| compound | space group | method | magnetization M [μB/atom] |
|---|---|---|---|
| InV3O9 | C2/c | r²SCAN+U | 0.00 |
| Zr2V2C3 | R-3m | DFT (r2SCAN) | 0.00 |